First-principles data

* adsorbed HCOOH on bare Co(0001), coverage 1.19 per nm², intact: vdW-DF2 shortest adsorbate–surface O–Co distance 2.19 angstrom
* Ge-doped polar orthorhombic Hf0.5Zr0.5O2 (Pca2₁) with Ge on 6.25% of cation sites, (001) film at 0% biaxial strain, one quasi-random Hf15Zr15Ge2O64 cell, single domain, axis 1 the long one and 3 along the polarization as counted from fluorite: r2SCAN+rVV10 (remark: not checked against measurements) d33,f along the film normal -4.55 pm/V